{"formula": "BiNa2S2ScSe2", "sg": "P2/m, #10", "case": "+1.5% biaxial strain in the (001) plane, other dimensions held", "xc": "HSE06", "calculated direct gap Eg,dir [eV]": 2.658, "median optical transition energy [eV]": 5.184, "strain-induced change in total energy [meV atom⁻¹]": 3.687, "avg. in-plane stress (+ = tension) [GPa]": 1.807}
{"formula": "ILi6O5P", "sg": "F-43m, #216", "xc": "HSE06", "calculated direct gap Eg,dir [eV]": 7.001, "directional harmonic mean hole mass ⟨1/mh*⟩⁻¹ [m0]": 2.890}
{"formula": "LaRb2Te4Y", "sg": "P2/m, #10", "xc": "MS1", "calculated direct gap Eg,dir [eV]": 1.911}
{"formula": "O10PSb2Ta", "sg": "Fmmm, #69", "case": "at 8 GPa", "xc": "HSE06@PBE", "calculated direct gap Eg,dir [eV]": 4.153}